Compound & Theory & Remark & O-H bond length in the transition state (breaking bond) [Å] & Magnitude of the imaginary vibrational wavenumber at the saddle point, slab kept rigid [cm⁻¹] & net Bader charge of the adsorbate at the transition state [e] & ZPE(TS) − ZPE(reactant state) [eV] \\
\hline
H–O bond scission of OH* to H* + O* over the Si/Ti termination of Ti₅Si₃(0001) & rev-vdW-DF2 & the program warned about an electronic state & 1.16 & 1014 & -0.96 & -0.16 \\